Simulation summary

* vapor-phase ligand metathesis of Nb(CH3)2Cl3 with Al(CH3)3 giving Nb(CH3)3Cl2 and Al(CH3)2Cl: ωB97X-D3(BJ) Nb-C bond length in the first product (bond formed by the reaction) 2.13 angstrom, Mayer bond order of the new Nb-C bond in the first product 1.13, charge on Nb in the first product from Hirshfeld population analysis 0.79 e, Al-Cl distance (new bond, second product) 2.11 angstrom, Al-Cl Mayer BO (bond formed, product 2) 1.14, Hirshfeld (stockholder) charge on the second product's Al atom 0.58 e